Simulation summary

Task: estimate the LDA result for a two-dimensional structure of WReSeS₃ (remark: doubtful: it includes the strain energy of another functional's geometry).
Answer: E_form -0.6 eV per atom

Q: What does N12 give for CoSi2 (Pnnm) (remark: doubtful: it relaxed to a cell whose proportions differ from the given one's by over 8%)?
A: The E_form is -0.5 eV per atom.
When CoSi2 (Fm-3m) is measured, the formation enthalpy is -24.6 kcal/mol (298 K).